YbTiN$_{2}$ (space group R$\bar{3}$m) by r2SCAN -> magnetization M 0.00 μ_B/atom
BaPdO$_{2}$ (space group P4/mmm) by r2SCAN -> width of the transparency window above the lowest plasmon 0.00 eV, width of the spectral range with hyperbolic behavior 0.44 eV, chroma in the L*a*b* color space 10, perceptual lightness L* 46, a* (CIE 1976 L*a*b*) -2, colour coordinate b* -10
Ba$_{2}$CaF$_{6}$ (space group P$\bar{3}$m1) by r2SCAN -> volume 17.7 Å^3/atom
BaAg2GeS4 (space group I-42m) by r2SCAN -> maximum eigenvalue of the hole effective-mass tensor 0.90 m₀, energy separation between the highest and second-highest valence bands at the VBM k-point 1.49 eV, minimum energy separation to the next conduction band for states near the CBM 1.94 eV, minimum splitting between the top two valence bands near the VBM 1.32 eV, abs(E$_{c}$↑ − E$_{c}$↓) 0.00 eV, depth of the highest opposite-spin valence state below the valence band maximum 0.00 eV
TiGe$_{2}$TeF$_{6}$ (space group Amm2) by r2SCAN+D4 -> D$_{calc}$ 4.04 g/cm³, formation energy with respect to competing phases 98 meV/atom
YNi (space group Cmcm) by r2SCAN -> magnetization M 0.00 μ_B/atom
NaCa$_{4}$Ta$_{3}$S$_{12}$ (space group P2$_{1}$/c) by r2SCAN -> volume 27.5 Å^3/atom
BeMoSe$_{2}$S (space group P3m1) by HSE06+D3 -> calculated minimum vertical gap between the valence and conduction bands 1.86 eV, D$_{calc}$ 5.66 g/cm³, formation energy with respect to competing phases 125 meV/atom
LaRh (space group Pm$\bar{3}$m) by r2SCAN+rVV10 -> formation energy per atom -0.65 eV per atom; vs measured: LaRh (Cmcm): formation enthalpy -113 kJ/mol (298 K, high temperature calorimetry)
Y$_{3}$SnC (space group Pm$\bar{3}$m) by r2SCAN, for the best-conducting or the mean polarisation -> photon energy at which the interband ε$_{2}$ reaches 1 for the best-conducting or the mean polarization 0.61 eV
CaPb$_{2}$S$_{3}$ (space group P$\bar{3}$m1) by r2SCAN -> magnetization M 0.00 μ_B/atom
Cs3Cd4As4 (space group Pmm2) by r2SCAN -> formation energy per atom -0.44 eV per atom
zirconium monotelluride (space group P$\bar{6}$m2) by r2SCAN+rVV10 -> magnetization M 0.00 μ_B/atom
LiMgGa$_{3}$As$_{4}$ (space group P$\bar{4}$3m) by HSE06+D3 -> magnetization M 0.00 μ_B/atom
beryllium carbonate (space group Ama2) by r2SCAN -> volume 10.3 Å^3/atom
SrCu2GeS4 (space group I222) by r2SCAN -> magnetization M 0.00 μ_B/atom
CaGeI$_{4}$ (space group Pmma) by r2SCAN -> effective mass of electrons 0.21 m₀
Pd$_{2}$PbSb (space group P$\bar{6}$m2) by r2SCAN -> volume 21.2 Å^3/atom
B2 MgRh by PBEsol -> phonon-limited electrical resistivity at 300 K in the lowest-resistivity direction 5.09 μΩ-cm, maximum-to-minimum directional resistivity ratio 1.00, phonon-limited electrical resistivity at 77 K from the Ziman formula 0.93 μΩ-cm, phonon-limited TCR at 300 K 0.35 % per K, electron momentum relaxation time at 300 K (Drude model) 19.6 fs, Drude plasma frequency ω$_{p}$ from PBEsol 7.00 eV
PbLaO$_{2}$Cl (space group I4mm) by r2SCAN+rVV10 -> formation energy per atom -2.62 eV per atom
K$_{4}$HgC$_{16}$ (space group P$\bar{3}$m1) by PBEsol -> D$_{calc}$ 2.29 g/cm³, N(E$_{F}$) 0.37 per eV per atom
TlGaCr$_{2}$O$_{8}$ (space group C2/m) by r2SCAN -> D$_{calc}$ 4.61 g/cm³, formation energy with respect to competing phases -29 meV/atom, E$_{coh}$ 4.67 eV per atom
Pb2MgMoO6 (space group R3) by r2SCAN -> calculated bandgap 1.81 eV
NiTaTe$_{5}$ (space group Cmcm) by r2SCAN+rVV10 -> ħω_p (largest principal component) 4.13 eV, in-plane averaged ω$_{p}$ 3.52 eV
LuAu$_{2}$Si$_{2}$ (space group I4/mmm) by r2SCAN -> D$_{calc}$ 11.54 g/cm³, formation energy with respect to competing phases 71 meV/atom, E$_{coh}$ 4.56 eV per atom, N(E$_{F}$) 0.21 per eV per atom
NaAlSi3O8 (space group Pc) by r2SCAN -> magnetization M 0.00 μ_B/atom
TmNiPdSn (space group F$\bar{4}$3m) by a learned potential, on a structure that the potential relaxed and DFT didn't -> MLIP-relaxed volume (no DFT relaxation) 17.34 Å^3/atom, E$_{f}$ (MLIP energy and geometry, not DFT-relaxed) -0.747 eV per atom, ΔE$_{MLIP}$ vs. competing phases (MLIP-relaxed, not DFT-relaxed) 44 meV/atom
Tl$_{2}$SnF$_{6}$ (space group P$\bar{3}$m1) by r2SCAN+rVV10 -> D$_{calc}$ 7.27 g/cm³, formation energy with respect to competing phases -67 meV/atom, E$_{coh}$ 3.99 eV per atom
Ru$_{3}$Be (space group P4/nmm) by r2SCAN -> magnetization M 0.00 μ_B/atom
lead metaniobate (space group P$\bar{3}$1m) by a calculation of effective masses (r2SCAN on HSE06's structure, without spin-orbit coupling) -> ⟨m$_{h}$*⟩ (r²SCAN) 0.69 m₀, DOS effective mass of electrons m$_{de}$ 2.76 m₀, m*$_{e}$ along the lightest axis 0.96 m₀, maximum directional electron effective mass 1.30 m₀, energy separation to the next conduction band at the CBM 0.51 eV, DOS effective mass m$_{d}$* for holes 0.68 m₀
Ti$_{3}$Tc$_{2}$H$_{2}$ (space group I4/mmm) by r2SCAN -> volume 11.5 Å^3/atom
Hf$_{2}$InN (space group P6$_{3}$/mmc) by r2SCAN+rVV10 -> magnetization M 0.00 μ_B/atom